Task: estimate the r²SCAN result for LiRu<sub>2</sub>Ga<sub>3</sub> (space group Cmmm).
Answer: nearest neighbours (Ru–Ga) 2.52 Å and nearest neighbours (Li–Ga) 2.59 Å

Task: estimate the r²SCAN result for Sc<sub>2</sub>CrH<sub>6</sub> (space group Fm-3m).
Answer: nearest neighbours (Cr–H) 1.68 Å and nearest neighbours (Sc–H) 2.31 Å